First-principles data

- Ti5RhGa6 (space group Immm): r²SCAN field gradient Vzz (Rh) 7.75 ×10²¹ V/m², field gradient's asymmetry (Rh) 0.35